Relaxed structures from a DFT study of these cases:
- a Si dangling bond (backed by two C and one N) with As in place of the Si near the interface of nitrided SiO2 on 4H-SiC(11-20)
- a Si dangling bond (backed by two C and one N) near the interface of nitrided SiO2 on 4H-SiC(11-20)

They can include metastable forms and reference structures, such as a clean host or a free molecule. Learned potentials proposed many of the starting structures, and made any amorphous part.

A periodic cell (AsC68H3N12O60Si106), relaxed in HSE06:
250
Lattice="10.6618 0 0 0 10.0772 0 0.2082 1.0451 27.3764" pbc="T T T"
As 0.829 2.821 0.423
Si 2.644 0.157 0.619
C 2.757 2.114 0.585
Si 8.013 0.404 0.744
Si 9.941 5.405 0.693
Si 6.197 7.815 0.729
C 6.303 9.689 0.72
Si 6.264 2.853 0.805
Si 4.589 5.281 0.799
Si 0.936 7.844 0.788
N 7.847 2.151 0.932
N 6.21 4.602 0.918
N 0.871 4.691 0.857
N 4.629 7.031 0.927
N 10.007 7.149 0.916
N 1.01 9.609 0.871
C 8.932 4.669 2.134
C 3.623 9.653 2.144
Si 0.074 0.233 2.19
Si 5.377 0.263 2.217
C 0.031 2.123 2.157
Si 3.576 2.743 2.215
Si 8.903 2.778 2.194
C 3.579 4.638 2.233
Si 1.816 5.267 2.212
Si 7.162 5.283 2.214
C 1.877 7.152 2.232
C 7.206 7.17 2.167
Si 3.648 7.747 2.223
Si 8.979 7.801 2.198
C 8.961 9.7 2.171
C 5.343 2.145 2.262
Si 2.719 0.216 3.72
Si 8.068 0.248 3.745
C 2.691 2.114 3.735
Si 0.92 2.752 3.724
Si 9.822 5.282 3.732
Si 6.299 7.796 3.743
C 6.287 9.689 3.74
C 8.061 2.15 3.764
Si 6.269 2.766 3.774
C 0.933 4.642 3.755
C 6.283 4.659 3.77
Si 4.493 5.271 3.771
C 4.519 7.171 3.778
C 9.832 7.183 3.759
Si 0.959 7.791 3.762
C 0.939 9.684 3.752
Si 0.06 0.24 5.29
Si 5.393 0.238 5.279
C 0.05 2.132 5.279
C 5.378 2.132 5.295
Si 3.597 2.748 5.28
Si 8.94 2.761 5.296
C 3.603 4.638 5.296
C 8.939 4.65 5.278
Si 1.827 5.27 5.288
Si 7.165 5.282 5.297
C 1.843 7.168 5.293
C 7.177 7.176 5.282
Si 3.62 7.794 5.297
Si 8.951 7.799 5.292
C 3.614 9.684 5.271
C 8.946 9.688 5.284
C 2.715 2.131 6.823
C 8.046 2.136 6.831
Si 0.939 2.755 6.818
Si 6.269 2.76 6.826
C 0.941 4.644 6.824
C 6.274 4.649 6.829
Si 4.497 5.275 6.827
Si 9.831 5.279 6.818
C 4.506 7.171 6.831
C 9.838 7.173 6.823
Si 0.952 7.795 6.823
Si 6.281 7.798 6.815
C 0.948 9.684 6.829
C 6.278 9.686 6.815
Si 2.722 10.315 6.816
Si 8.054 10.319 6.821
C 7.174 7.173 8.345
Si 5.388 10.319 8.348
C 5.379 2.135 8.354
C 10.712 2.131 8.356
Si 3.604 2.757 8.363
Si 8.937 2.757 8.366
C 3.607 4.646 8.36
C 8.939 4.646 8.355
Si 1.831 5.276 8.356
Si 7.166 5.281 8.358
C 1.842 7.171 8.351
Si 3.616 7.797 8.363
Si 8.949 7.796 8.353
C 3.611 9.687 8.357
C 8.945 9.685 8.357
Si 10.721 10.316 8.37
C 2.711 2.133 9.907
C 8.042 2.134 9.904
Si 0.932 2.752 9.896
Si 6.266 2.762 9.885
C 0.939 4.641 9.889
C 6.274 4.65 9.892
Si 4.5 5.28 9.89
Si 9.826 5.273 9.893
C 4.514 7.176 9.898
C 9.843 7.169 9.882
Si 0.958 7.793 9.884
Si 6.289 7.8 9.878
C 0.949 9.683 9.918
C 6.28 9.687 9.875
Si 2.724 10.315 9.903
Si 8.057 10.318 9.893
C 5.381 2.146 11.413
C 10.703 2.127 11.429
Si 3.593 2.763 11.448
C 8.925 4.639 11.435
C 3.62 4.655 11.424
Si 1.835 5.266 11.417
Si 7.153 5.285 11.428
C 1.855 7.173 11.402
C 7.182 7.181 11.403
Si 3.634 7.797 11.44
Si 8.968 7.798 11.413
C 3.614 9.694 11.446
C 8.943 9.69 11.431
Si 5.401 10.323 11.404
Si 8.92 2.744 11.453
Si 10.72 10.307 11.468
Si 9.846 5.283 12.943
C 9.895 7.169 12.939
C 6.298 9.691 12.941
C 2.665 2.143 13.026
C 8.019 2.126 13.027
Si 0.89 2.719 12.994
Si 6.25 2.769 12.965
C 0.931 4.623 12.959
C 6.267 4.66 13.003
Si 4.482 5.288 12.982
C 4.559 7.171 13.003
Si 1 7.788 12.955
Si 6.324 7.796 12.958
Si 2.708 10.336 12.99
Si 8.075 10.298 12.997
C 0.954 9.676 13.067
N 5.221 2.14 14.236
N 2.02 7.104 14.214
N 10.573 2.002 14.304
N 3.49 4.625 14.291
N 7.332 7.137 14.251
N 9.015 9.577 14.33
Si 1.883 5.372 14.387
Si 7.246 5.382 14.446
Si 8.941 7.815 14.412
Si 5.348 10.457 14.355
Si 8.994 2.767 14.517
Si 3.643 2.874 14.452
C 9.001 4.67 14.529
Si 3.59 7.822 14.462
C 3.652 9.687 14.464
Si 10.6 10.33 14.552
H 3.143 10.043 15.369
O 6.339 10.121 15.575
O 0.919 5.161 15.703
O 9.647 7.113 15.722
H 8.42 2.274 15.787
O 6.464 4.945 15.791
Si 9.984 5.507 15.895
O 4.166 7.327 15.896
O 3.15 2.529 15.982
O 0.437 9.914 16.076
O 4.156 4.684 17.105
Si 5.735 5.056 17.208
Si 6.378 10.019 17.156
Si 3.337 3.326 17.398
O 9.551 5.077 17.393
Si 4.624 7.598 17.418
O 5.119 9.122 17.609
O 7.749 9.336 17.598
O 5.827 6.57 17.749
Si 0.528 9.978 17.709
O 6.401 1.415 17.765
O 0.413 1.446 18.128
O 1.907 3.579 18.074
O 6.405 4.005 18.225
O 1.938 9.417 18.267
O 4.221 2.514 18.493
O 3.419 7.334 18.457
O 10.061 9.168 18.555
Si 5.827 2.575 18.698
Si 0.947 2.673 19.01
Si 9.874 5.032 18.973
Si 8.514 9.294 19.01
O 0.437 6.039 19.321
Si 2.736 8.499 19.34
O 10.314 3.543 19.416
O 7.894 8.034 19.802
O 8.618 5.503 19.887
O 8.252 10.598 19.944
O 3.932 9.305 20.062
O 6.304 2.346 20.206
O 1.797 2.19 20.292
O 1.785 7.896 20.503
Si 0.658 6.779 20.747
Si 8.433 6.866 20.762
Si 7.195 1.223 20.956
O 9.899 7.395 21.231
O 6.128 10.171 21.445
Si 4.55 9.787 21.468
O 3.726 1.042 21.825
Si 2.342 1.848 21.757
O 1.027 5.708 21.908
O 7.464 6.624 22.022
O 8.04 1.981 22.113
O 1.17 0.991 22.486
O 4.308 8.602 22.538
O 2.662 3.168 22.641
O 9.676 4.121 22.665
O 6.998 4.231 22.946
Si 8.316 3.285 23.042
Si 0.178 5.158 23.176
Si 6.839 5.809 23.288
O 5.306 6.325 23.549
Si 4.936 7.897 23.843
O 10.185 6.368 23.994
O 6.385 8.545 24.075
Si 1.019 10.859 24.081
Si 2.322 3.398 24.204
O 1.209 4.548 24.248
O 1.9 9.602 24.537
O 10.133 10.739 24.453
O 8.564 2.786 24.568
O 7.691 5.998 24.661
O 1.65 2.07 24.83
O 7.559 10.526 25.036
O 3.602 3.751 25.107
Si 9.094 6.668 25.124
O 3.992 8.23 25.128
O 8.88 8.265 25.057
Si 8.887 1.343 25.206
Si 7.427 8.939 25.214
Si 2.841 9.177 25.776
Si 4.06 3.99 26.633
O 9.524 6.14 26.593
O 6.906 8.406 26.639
O 3.392 10.484 26.63
O 9.161 1.339 26.792
O 5.607 3.473 26.846
O 1.879 8.38 26.803
O 4.119 5.614 26.866
H 5.972 11.081 27.207

A periodic cell (AsC68H3N12O60Si106, charge -1, net moment 1 μB), relaxed in HSE06:
250
Lattice="10.6618 0 0 0 10.0772 0 0.2082 1.0451 27.3764" pbc="T T T"
As 1.016 2.973 0.028
Si 2.63 0.171 0.628
C 2.802 2.104 0.551
Si 9.954 5.4 0.707
Si 6.198 7.813 0.739
C 6.301 9.685 0.726
Si 8.015 0.402 0.76
Si 6.28 2.845 0.809
N 0.891 4.734 0.826
Si 4.598 5.271 0.8
Si 0.93 7.851 0.798
N 7.855 2.141 0.948
N 6.22 4.598 0.928
N 4.63 7.026 0.927
N 9.999 7.151 0.92
N 1.005 9.608 0.883
C 8.936 4.663 2.14
C 3.621 9.647 2.147
Si 0.065 0.266 2.206
Si 5.371 0.261 2.219
Si 3.56 2.732 2.2
Si 8.94 2.757 2.208
C 3.576 4.631 2.227
Si 1.809 5.258 2.201
Si 7.171 5.274 2.221
C 1.876 7.148 2.238
C 7.203 7.162 2.174
Si 3.643 7.744 2.223
Si 8.976 7.8 2.201
C 8.955 9.685 2.175
C 5.336 2.143 2.26
C 10.635 2.079 2.263
Si 2.711 0.213 3.718
Si 8.069 0.254 3.74
C 2.684 2.109 3.737
Si 0.892 2.73 3.705
Si 9.826 5.274 3.728
Si 6.295 7.793 3.742
C 6.284 9.685 3.745
C 8.032 2.152 3.778
Si 6.258 2.76 3.777
C 0.933 4.634 3.755
C 6.277 4.655 3.776
Si 4.488 5.264 3.765
C 4.515 7.165 3.781
C 9.832 7.177 3.765
Si 0.96 7.788 3.764
C 0.943 9.669 3.762
Si 0.06 0.245 5.283
Si 5.388 0.235 5.277
C 0.05 2.134 5.31
C 5.364 2.129 5.304
Si 3.584 2.741 5.274
Si 8.938 2.753 5.293
C 3.599 4.633 5.298
C 8.937 4.646 5.282
Si 1.821 5.261 5.281
Si 7.164 5.277 5.294
C 1.841 7.159 5.301
C 7.176 7.173 5.286
Si 3.615 7.79 5.295
Si 8.95 7.798 5.287
C 3.611 9.679 5.277
C 8.944 9.687 5.286
C 2.708 2.128 6.831
C 8.041 2.134 6.84
Si 0.932 2.752 6.826
Si 6.264 2.755 6.822
C 0.939 4.641 6.832
C 6.271 4.645 6.833
Si 4.493 5.27 6.822
Si 9.829 5.275 6.813
C 4.504 7.167 6.835
C 9.836 7.17 6.827
Si 0.95 7.793 6.82
Si 6.279 7.795 6.812
C 0.944 9.68 6.836
C 6.276 9.683 6.819
Si 2.717 10.312 6.814
Si 8.053 10.318 6.816
C 7.172 7.171 8.348
Si 8.947 7.794 8.35
Si 5.385 10.317 8.345
C 5.375 2.133 8.36
C 10.708 2.129 8.374
Si 3.6 2.754 8.36
Si 8.934 2.753 8.365
C 3.604 4.644 8.363
C 8.937 4.643 8.36
Si 1.829 5.274 8.353
Si 7.163 5.277 8.355
C 1.84 7.169 8.357
Si 3.614 7.795 8.36
C 3.609 9.684 8.362
C 8.943 9.683 8.361
Si 10.719 10.314 8.368
C 2.708 2.131 9.914
C 8.039 2.132 9.911
Si 0.929 2.75 9.9
Si 6.263 2.759 9.883
C 0.937 4.64 9.895
C 6.272 4.648 9.896
Si 4.498 5.277 9.887
Si 9.824 5.271 9.89
C 4.512 7.174 9.901
C 9.841 7.167 9.885
Si 0.957 7.791 9.882
Si 6.287 7.798 9.875
C 0.947 9.681 9.924
C 6.278 9.685 9.878
Si 2.722 10.313 9.901
Si 8.055 10.316 9.891
C 5.379 2.145 11.417
C 10.701 2.126 11.439
Si 3.59 2.762 11.446
C 8.922 4.638 11.439
C 3.618 4.654 11.427
Si 1.833 5.265 11.416
Si 7.151 5.283 11.425
C 1.853 7.172 11.407
C 7.181 7.179 11.406
Si 3.633 7.796 11.437
Si 8.967 7.797 11.411
C 3.612 9.693 11.449
C 8.941 9.689 11.435
Si 5.399 10.321 11.402
Si 8.918 2.743 11.452
Si 10.718 10.306 11.468
Si 9.844 5.282 12.941
C 9.894 7.168 12.942
C 6.296 9.69 12.943
C 2.663 2.142 13.031
C 8.017 2.124 13.032
Si 0.887 2.718 12.997
Si 6.248 2.768 12.964
C 0.929 4.622 12.963
C 6.265 4.659 13.006
Si 4.479 5.287 12.98
C 4.558 7.169 13.004
Si 1 7.787 12.955
Si 6.323 7.795 12.956
Si 2.707 10.335 12.99
Si 8.074 10.296 12.996
C 0.952 9.676 13.073
N 5.219 2.141 14.241
N 2.018 7.104 14.22
N 10.571 2.004 14.312
N 3.488 4.624 14.295
N 7.329 7.137 14.254
N 9.013 9.576 14.335
Si 1.881 5.371 14.387
Si 7.244 5.382 14.445
Si 8.94 7.815 14.411
Si 5.346 10.457 14.353
Si 8.991 2.766 14.518
Si 3.641 2.874 14.451
C 8.999 4.669 14.53
Si 3.59 7.821 14.458
C 3.651 9.686 14.466
Si 10.598 10.331 14.553
H 3.142 10.04 15.371
O 6.339 10.125 15.575
O 0.917 5.162 15.707
O 9.643 7.113 15.725
H 8.417 2.278 15.79
O 6.468 4.947 15.796
Si 9.98 5.506 15.893
O 4.173 7.328 15.893
O 3.15 2.529 15.986
O 0.436 9.922 16.082
O 4.157 4.686 17.108
Si 5.735 5.058 17.21
Si 6.382 10.023 17.154
Si 3.337 3.328 17.398
O 9.543 5.074 17.39
Si 4.625 7.601 17.414
O 5.126 9.122 17.608
O 7.757 9.349 17.594
Si 0.529 9.992 17.714
O 6.399 1.418 17.765
O 5.824 6.57 17.755
O 0.407 1.46 18.137
O 1.909 3.585 18.076
O 6.404 4.007 18.23
O 1.945 9.441 18.269
O 3.411 7.343 18.444
O 4.221 2.516 18.495
O 10.065 9.177 18.559
Si 5.827 2.576 18.702
Si 0.951 2.684 19.019
Si 9.873 5.047 18.969
Si 8.515 9.302 19.01
O 0.426 6.071 19.296
Si 2.742 8.512 19.335
O 10.324 3.564 19.422
O 7.884 8.04 19.791
O 8.618 5.516 19.887
O 8.255 10.605 19.943
O 3.952 9.291 20.059
O 6.305 2.346 20.208
O 1.803 2.199 20.295
O 1.781 7.916 20.492
Si 0.647 6.803 20.728
Si 8.427 6.88 20.762
Si 7.199 1.227 20.962
O 9.892 7.426 21.213
O 6.137 10.17 21.445
Si 4.559 9.779 21.471
O 3.731 1.033 21.805
Si 2.355 1.857 21.763
O 1.01 5.721 21.871
O 7.463 6.635 22.02
O 8.048 1.989 22.109
O 1.18 1.008 22.49
O 4.318 8.596 22.538
O 2.705 3.17 22.633
O 9.695 4.113 22.663
O 7.014 4.241 22.931
Si 8.327 3.29 23.048
Si 0.193 5.164 23.161
Si 6.845 5.815 23.293
O 5.31 6.326 23.547
Si 4.935 7.896 23.857
O 10.186 6.36 23.985
O 6.386 8.54 24.083
Si 1.035 10.886 24.092
Si 2.378 3.424 24.206
O 1.275 4.584 24.186
O 1.914 9.626 24.536
O 10.148 10.767 24.456
O 8.563 2.791 24.569
O 7.702 5.999 24.658
O 1.671 2.105 24.819
O 8.886 8.263 25.044
O 7.572 10.523 25.004
O 3.698 3.731 25.062
Si 9.107 6.666 25.131
O 3.983 8.234 25.127
Si 8.89 1.347 25.214
Si 7.435 8.94 25.218
Si 2.838 9.188 25.791
Si 4.096 3.981 26.619
O 9.534 6.141 26.593
O 6.918 8.414 26.643
O 3.392 10.488 26.636
O 9.149 1.323 26.792
O 5.66 3.485 26.824
O 4.16 5.611 26.849
O 1.865 8.391 26.8
H 5.968 11.079 27.215

A periodic cell (AsC68H3N12O60Si106, charge -2), relaxed in HSE06:
250
Lattice="10.6618 0 0 0 10.0772 0 0.2082 1.0451 27.3764" pbc="T T T"
C 2.813 2.058 0.583
Si 2.616 0.178 0.654
Si 9.979 5.373 0.704
Si 6.2 7.816 0.747
C 6.293 9.685 0.734
Si 8.004 0.405 0.77
Si 6.244 2.843 0.795
N 0.92 4.753 0.796
Si 4.611 5.277 0.798
Si 0.928 7.839 0.805
N 6.226 4.599 0.942
N 4.638 7.033 0.937
N 9.998 7.133 0.926
N 0.998 9.589 0.897
N 7.831 2.137 0.952
C 8.942 4.653 2.141
Si 0.058 0.269 2.212
Si 5.362 0.26 2.225
Si 3.548 2.713 2.189
Si 8.941 2.743 2.204
C 3.582 4.621 2.223
Si 1.815 5.246 2.181
Si 7.178 5.265 2.224
C 1.881 7.139 2.245
C 7.204 7.155 2.181
Si 3.645 7.741 2.23
Si 8.976 7.791 2.198
C 3.621 9.633 2.166
C 8.947 9.671 2.175
C 10.59 2.042 2.34
C 5.328 2.136 2.274
Si 2.707 0.209 3.719
Si 8.069 0.254 3.735
Si 0.881 2.716 3.701
Si 9.831 5.264 3.72
Si 6.294 7.788 3.743
C 2.68 2.104 3.751
C 8.014 2.148 3.788
Si 6.25 2.753 3.778
C 0.935 4.627 3.752
C 6.278 4.649 3.784
Si 4.487 5.253 3.76
C 4.517 7.154 3.79
C 9.834 7.169 3.768
Si 0.963 7.782 3.763
C 0.945 9.656 3.771
C 6.283 9.679 3.753
Si 0.061 0.245 5.277
Si 5.385 0.231 5.277
C 0.05 2.132 5.332
C 5.357 2.123 5.315
Si 3.578 2.734 5.275
Si 8.937 2.745 5.287
C 3.598 4.625 5.302
C 8.938 4.641 5.284
Si 1.82 5.252 5.273
Si 7.165 5.271 5.292
C 1.842 7.15 5.307
C 7.177 7.167 5.292
Si 3.615 7.784 5.294
Si 8.952 7.794 5.283
C 3.61 9.672 5.286
C 8.945 9.682 5.29
C 2.706 2.123 6.844
C 8.039 2.129 6.846
Si 0.93 2.747 6.832
Si 6.263 2.749 6.821
C 0.94 4.637 6.836
C 6.271 4.64 6.839
Si 4.493 5.265 6.818
Si 9.83 5.269 6.808
C 4.505 7.162 6.841
C 9.837 7.165 6.832
Si 0.95 7.788 6.817
Si 6.28 7.791 6.81
C 0.943 9.676 6.842
C 6.276 9.678 6.825
Si 2.715 10.308 6.814
Si 8.054 10.314 6.812
Si 8.948 7.79 8.347
Si 5.385 10.313 8.343
C 5.374 2.129 8.367
C 10.707 2.125 8.387
Si 3.599 2.75 8.361
Si 8.933 2.749 8.364
C 3.604 4.64 8.368
C 8.937 4.639 8.363
Si 1.829 5.271 8.35
Si 7.164 5.273 8.353
C 1.841 7.165 8.362
C 7.173 7.167 8.353
Si 3.615 7.791 8.358
C 3.609 9.68 8.369
C 8.943 9.679 8.366
Si 10.719 10.311 8.367
C 2.708 2.128 9.921
C 8.037 2.129 9.917
Si 0.928 2.747 9.903
Si 6.263 2.756 9.883
C 0.938 4.637 9.9
C 6.272 4.645 9.9
Si 4.498 5.274 9.885
Si 9.824 5.268 9.887
C 4.513 7.171 9.906
C 9.842 7.163 9.889
Si 0.957 7.788 9.882
Si 6.288 7.794 9.873
C 0.947 9.677 9.93
C 6.278 9.682 9.883
Si 2.722 10.31 9.901
Si 8.055 10.313 9.889
C 5.378 2.142 11.422
C 10.7 2.123 11.446
Si 3.59 2.759 11.447
C 8.922 4.635 11.441
C 3.618 4.651 11.431
Si 1.833 5.262 11.415
Si 7.151 5.28 11.424
C 1.853 7.169 11.411
C 7.182 7.177 11.409
Si 3.633 7.794 11.435
Si 8.968 7.794 11.41
C 8.941 9.686 11.439
Si 5.398 10.318 11.401
Si 8.917 2.74 11.452
C 3.612 9.691 11.454
Si 10.718 10.304 11.468
Si 9.844 5.28 12.939
C 9.894 7.166 12.945
C 6.296 9.688 12.945
C 2.662 2.14 13.036
C 8.015 2.122 13.036
Si 0.886 2.716 12.999
Si 6.247 2.766 12.965
C 0.929 4.62 12.967
C 6.264 4.657 13.01
Si 4.479 5.284 12.98
C 4.559 7.167 13.005
Si 1 7.785 12.956
Si 6.324 7.793 12.955
Si 2.707 10.333 12.991
Si 8.074 10.294 12.996
C 0.952 9.674 13.078
N 5.219 2.14 14.245
N 2.019 7.103 14.225
N 10.571 2.003 14.318
N 3.488 4.623 14.299
N 7.329 7.136 14.257
N 9.013 9.575 14.338
Si 1.88 5.369 14.388
Si 7.244 5.381 14.444
Si 8.941 7.813 14.41
Si 5.346 10.456 14.351
Si 8.99 2.764 14.518
Si 3.64 2.872 14.452
C 8.997 4.667 14.529
Si 3.592 7.819 14.456
C 3.652 9.684 14.468
Si 10.597 10.33 14.554
H 3.144 10.037 15.374
O 6.341 10.128 15.574
O 0.914 5.162 15.709
O 9.641 7.111 15.727
H 8.417 2.28 15.793
O 6.471 4.951 15.801
Si 9.977 5.504 15.89
O 4.182 7.326 15.89
O 3.151 2.528 15.989
O 0.436 9.927 16.086
O 4.157 4.686 17.108
Si 5.735 5.059 17.212
Si 6.386 10.028 17.152
Si 3.337 3.329 17.399
O 9.531 5.067 17.384
Si 4.624 7.603 17.411
O 5.133 9.122 17.606
O 7.766 9.363 17.588
Si 0.529 10.007 17.717
O 6.394 1.423 17.762
O 5.818 6.57 17.762
O 0.396 1.475 18.135
O 1.909 3.591 18.073
O 6.401 4.008 18.232
O 1.952 9.468 18.27
O 3.398 7.355 18.428
O 4.22 2.519 18.497
O 10.068 9.186 18.562
Si 5.825 2.577 18.706
Si 0.951 2.693 19.023
Si 9.867 5.061 18.963
Si 8.516 9.31 19.011
O 0.409 6.107 19.263
Si 2.745 8.525 19.331
O 10.331 3.585 19.424
O 7.871 8.045 19.775
O 8.615 5.528 19.882
O 8.257 10.612 19.942
O 3.97 9.275 20.055
O 6.306 2.345 20.208
O 1.803 2.198 20.288
O 1.772 7.935 20.477
Si 0.631 6.827 20.704
Si 8.416 6.893 20.759
Si 7.202 1.23 20.97
O 9.881 7.459 21.19
O 6.144 10.168 21.441
Si 4.565 9.775 21.474
O 3.736 1.031 21.777
Si 2.368 1.873 21.763
O 0.983 5.728 21.823
O 7.458 6.648 22.014
O 8.051 1.994 22.108
O 1.196 1.029 22.495
O 4.325 8.598 22.54
O 2.745 3.189 22.601
O 9.704 4.104 22.653
O 7.024 4.253 22.91
Si 8.331 3.297 23.052
Si 0.203 5.163 23.137
Si 6.844 5.821 23.295
O 5.311 6.335 23.539
Si 4.936 7.902 23.871
O 10.186 6.349 23.966
O 1.331 4.612 24.11
O 6.389 8.542 24.092
Si 1.067 10.93 24.106
Si 2.456 3.468 24.193
O 1.927 9.656 24.544
O 10.179 10.82 24.469
O 8.555 2.804 24.572
O 7.709 6 24.649
O 1.73 2.149 24.797
O 3.832 3.723 24.972
O 8.895 8.259 25.026
O 7.599 10.523 24.97
Si 9.118 6.663 25.128
O 3.979 8.248 25.127
Si 8.899 1.363 25.223
Si 7.45 8.946 25.219
Si 2.835 9.199 25.809
Si 3.974 4.045 26.598
O 9.544 6.141 26.583
O 6.938 8.431 26.647
O 3.389 10.484 26.66
O 9.131 1.313 26.798
O 5.593 3.535 26.834
O 4.199 5.682 26.823
O 1.853 8.39 26.793
As 1.44 4.135 27.125
H 5.952 11.084 27.229
